[r2SCAN+U and HSE06] BiCrTiO6 (P4_2nm, #102): static permittivity = 25
[r²SCAN] half-Heusler LiCdAs (F-43m, #216), at 300 K: cubic forces at classical thermal displacements percent of harmonic = 25, four phonon percent of heat carrying phonons scattering = 21, tunnelling percent of conductivity = 1
[r²SCAN] Cu4Si (I4/m, #87): electron phonon coupling lambda = 0.27, three lowest branches share of lambda = 31 %, superconducting temperature = 0.00 K, superconducting temperature anisotropic = 0.00 K, Sommerfeld coefficient with phonon enhancement = 3.9 mJ/(K² mol of formula units), states of both spins at Fermi level = 0.26 per eV per atom
[r²SCAN] Sr3InRhO6 (R-3c): rms displacement along one axis at 0 K (Sr) = 0.038 Å, rms displacement along one axis at 0 K (In) = 0.033 Å, rms displacement along one axis at 0 K (Rh) = 0.029 Å, rms displacement along one axis at 0 K (O) = 0.056 Å
[r2SCAN+U] Fe3Ge2O8 (P2_1/c, #14), at 600 K: lattice thermal conductivity (a) = 3.3 W/(m K), lattice thermal conductivity (b) = 3.9 W/(m K), lattice thermal conductivity (c) = 3.3 W/(m K)
[r²SCAN] Ba7CaIr2O12 (R32, #155): rms displacement along one axis at 0 K (Ba) = 0.037 Å, rms displacement along one axis at 0 K (Ca) = 0.046 Å, rms displacement along one axis at 0 K (Ir) = 0.027 Å, rms displacement along one axis at 0 K (O) = 0.060 Å
[r2SCAN+U] Ba2CaFeO6 (Fm-3m, #225), at 600 K: frequency below which heat is carried in 100 nm grains (50%) = 52 cm-1, frequency below which heat is carried in 100 nm grains (90%) = 247 cm-1
[r2SCAN+rVV10] NaI·2H2O (P-1): energy above hull = 0.0 meV/atom, cohesive energy = 3.38 eV/atom, density = 2.61 g/cm³, formation energy with spin-orbit coupling = -1.171 eV/atom; vs experimental value: density = 2.448 g/cm³ (given as specific gravity), formation enthalpy = -883.2 kJ/mol for NaI(H2O)2, or -1.144 eV/atom (298 K)
[r²SCAN] InAlN2 (Pmc2_1, #26), N 1s photoelectron line, reference: TiN, in space group 225: binding energy from the valence band top = 395.06 eV, binding energy shift = -2.11 eV, initial state part of the shift = -2.94 eV, screening part of the shift = 0.83 eV
[r2SCAN+rVV10] Ba2Hf3S8 (C2/m, #12), at 300 K: frequency below which heat is carried (50%) = 30 cm-1, frequency below which heat is carried (90%) = 93 cm-1
[r²SCAN] SrNbSbO6 (P-31c, #163): strongest infrared line = 444 cm-1, strongest infrared line's intensity = 3014 km/mol, total infrared intensity = 8222 km/mol, highest polar longitudinal frequency = 713 cm-1
[r2SCAN+SOC] CaZrGe2O7 (C2, #5), n-type conduction: highest power factor over relaxation time (300 K) = 2.9 ×10¹⁰ W/(m K² s), highest power factor over relaxation time (600 K) = 7.8 ×10¹⁰ W/(m K² s), highest power factor over relaxation time (900 K) = 14 ×10¹⁰ W/(m K² s)